First-principles data

According to PBEsol+U, orthorhombic ZrSiO₄ [Pnc2] (on the lattice of TiSiO4) has a theoretical direct gap E_g,dir of 4.393 eV.

According to evGW@r2SCAN, CaSeO4 [I41/amd] has a theoretical direct gap E_g,dir of 8.119 eV.

According to HISS, MgSeO4 [I-4] has a theoretical direct gap E_g,dir of 7.552 eV.

According to DFT-LDA, tetragonal PbAgTeF [P4/nmm] (at 3 GPa) has a theoretical direct gap E_g,dir of 1.409 eV.

According to HSE06 hybrid DFT, Li2TlI3 [P-4m2] has a theoretical direct gap E_g,dir of 3.987 eV.

As measured, SrTa2O6 (orthorhombic, Pnma) has a band gap of 4.4 eV. At the HSE06 hybrid DFT level, SrTa2O6 [C2/m] shows a theoretical direct gap E_g,dir of 5.711 eV.

According to DFT (PBEsol), orthorhombic AlS [Pnnm] has a theoretical direct gap E_g,dir of 1.904 eV.

According to TASK, cubic AlCoVLi [F4̄3m] (+1.2% biaxial strain in the (001) plane) has a theoretical direct gap E_g,dir of 1.117 eV.

According to HSE06 hybrid DFT, triclinic TlTeH [P1̄] (+1.6% biaxial strain in the (100) plane, other dimensions held) has a theoretical direct gap E_g,dir of 0.693 eV.

According to RS-DDH+SOC, orthorhombic Hf₂PbSrO₆ [Imm2] has a theoretical direct gap E_g,dir of 4.777 eV.

According to GW (G0W0@PBE), MgCdZn3Se5 [R3m] has a theoretical direct gap E_g,dir of 2.029 eV.

At the HSE06 hybrid DFT level, Ca3Tl3SeS2Cl3 [Cm] (-2% uniaxial strain along [100]) shows a theoretical direct gap E_g,dir of 3.520 eV.

At the HSE06 hybrid DFT level, Ca2Cu4Te3Se [Cm] shows a theoretical direct gap E_g,dir of 1.599 eV and a directionally averaged hole effective mass (harmonic mean) of 0.286 m_0.

At the r2SCAN+rVV10 level, tetragonal GaNaGeO₄ [I4̄] shows a theoretical direct gap E_g,dir of 4.140 eV.

According to HSE06 hybrid DFT, rhombohedral Mg₃Cd₂S₂Te₃ [R3m] has a theoretical direct gap E_g,dir of 1.492 eV.

At the r2SCAN0+SOC level, Hg7S3SeTe3 [R3m] (remark: doubtful: the k-mesh, or the interpolation on it, may be too coarse) shows a theoretical direct gap E_g,dir of 0.402 eV.